the gas-phase dissociative ionization e⁻ + SeBr3 → SeBr2⁺ + Br + 2 e⁻; r²SCAN-D4//ωB97X-D3(BJ) (remark: not checked against measurements); thermochemical threshold at 0 K 9.85 eV